Simulation summary

Crystal & System & Functional & Remark & Size of the quadrupole coupling C_Q of ¹⁷O (mean over 24 sites) [MHz] & Size of the quadrupole coupling C_Q of ¹⁷O (lowest of 24 sites) [MHz] & Size of the quadrupole coupling C_Q of ¹⁷O (highest of 24 sites) [MHz] & Scatter (1σ) of the size of the quadrupole coupling C_Q of ¹⁷O (over 24 sites) [MHz] & Size of the quadrupole coupling C_Q of ¹⁷O (mean over the 3 sites where it's bonded to 1 Ga and 2 Zn) [MHz] & Size of the quadrupole coupling C_Q of ¹⁷O (mean over the 3 sites where it's bonded to 2 In and 1 Ga) [MHz] \\
\hline
amorphous InGaZnO4 generated with a cooling rate of 270 K/ps & O atom (of those within 4 Å) whose 1s level changes most at an O vacancy holding one H (charge +1) & r2SCAN & such values missed their lab check; a learned potential made the glass; some sites include a lasting rearrangement of the glass & 3.95 & 0.87 & 6.82 & 1.65 & 3.84 & 5.79 \\